First-principles data

* AlWNb6 (Pm-3, no. 200): HSE06 hybrid DFT density of states within about 0.2 eV of the Fermi level 0.660 states/eV per atom
* Rh4NbSc (F-43m, no. 216): PET-OMat-S (machine-learned potential) bulk modulus 201 GPa